monoclinic Rh5Ir7 in C2/m, #12
functional: r2SCAN
nearest neighbours (Rh–Ir): 2.68 Å
nearest neighbours (Ir–Ir): 2.69 Å